We ran optPBE-vdW on a neutral Rh vacancy in HfRhNi2 in P4/mmm (32-atom cell, from the pure elements) (remark: doubtful: it includes the strain energy of another functional's geometry) and found that its formation energy is 1.88 eV.